Simulation summary

Crystal & Symmetry & Method & Remark & Result \\
\hline
Mg5HgSe4Te2 & P3m1, trigonal & SevenNet-0 (machine-learned potential) & - & elastic constant C44 12.41 GPa; VRH Poisson's ratio 0.348; speed of sound (longitudinal, polycrystalline) 3.781 km/s; polycrystalline shear wave velocity 1.825 km/s; Debye temperature from elastic constants 196.8 K \\
Mn2Co & P-3m1 & DFT-r2SCAN & doubtful & elastic constant C44 69.30 GPa; VRH Poisson's ratio 0.250; speed of sound (longitudinal, polycrystalline) 5.183 km/s; polycrystalline shear wave velocity 2.992 km/s; Debye temperature from elastic constants 423.3 K \\
KAlSe2 & R-3m, rhombohedral & PET-OMat-S (machine-learned potential) & - & elastic constant C44 22.59 GPa; VRH Poisson's ratio 0.260; speed of sound (longitudinal, polycrystalline) 4.451 km/s; polycrystalline shear wave velocity 2.536 km/s; Debye temperature from elastic constants 288.9 K \\
CaMgLa2 & Fm-3m, cubic & BLYP & - & elastic constant C44 27.28 GPa; VRH Poisson's ratio 0.278 \\
TiTaCoAl5 & P4/mmm & PET-OMat-S (machine-learned potential) & not the ground state & elastic constant C44 75.66 GPa; VRH Poisson's ratio 0.281; speed of sound (longitudinal, polycrystalline) 5.819 km/s; polycrystalline shear wave velocity 3.209 km/s; Debye temperature from elastic constants 427.8 K \\
La2ScAu & P4mm, tetragonal & PET-OMat-S (machine-learned potential) & - & elastic constant C44 25.03 GPa; VRH Poisson's ratio 0.287; speed of sound (longitudinal, polycrystalline) 2.896 km/s; polycrystalline shear wave velocity 1.582 km/s; Debye temperature from elastic constants 172.3 K \\
NaTlS & P3m1, trigonal & MACE-MPA-0 (machine-learned potential) & - & elastic constant C44 1.84 GPa; VRH Poisson's ratio 0.360; speed of sound (longitudinal, polycrystalline) 2.047 km/s; polycrystalline shear wave velocity 0.957 km/s; Debye temperature from elastic constants 104.8 K \\
Hg6SSe5 & P3m1, trigonal & DFT-PBEsol & - & elastic constant C44 11.87 GPa; VRH Poisson's ratio 0.377; speed of sound (longitudinal, polycrystalline) 2.981 km/s; polycrystalline shear wave velocity 1.326 km/s; Debye temperature from elastic constants 146.3 K \\